First-principles data

Within r²SCAN, Y3RuO6 (R-3) (at 300 K) is found to have a lattice thermal conductivity (k_L) of 7.6 W/mK, an isotope-pure lattice thermal conductivity (LTC) of 7.7 W/mK, a lattice contribution to the thermal conductivity with 100 nm grains of 4.5 W/mK, a thermal diffusivity α (lattice only) of 3.0 mm²/s, a volumetric heat capacity at constant volume of 2.53 MJ/(m³ K) and an anharmonic phonon linewidth as a percentage of phonon frequency (weighted by heat capacity) of 1.7.